Calculated properties

compound, symmetry, method, remark, result
LaCoSn2, "Cmcm, No. 63", DFT-r2SCAN, -, magnetic moment 0.00 μB/atom
HfGe53(1 1 0) surface, "F-43m, No. 216", DFT-r2SCAN, -, surface energy 1.11 J/m2
V2MnCo2Si, "I41/amd, No. 141", DFT-r2SCAN, the magnetic order is undecided, largest atomic moment 3.51 μB; magnetisation 0.00 T; size of the spin polarisation at Fermi level 0.00 %; lead of parallel spins over the best other order -3 meV per magnetic atom
YNiO3, "R-3, No. 148", r²SCAN+U, -, formation energy -2.46 eV/atom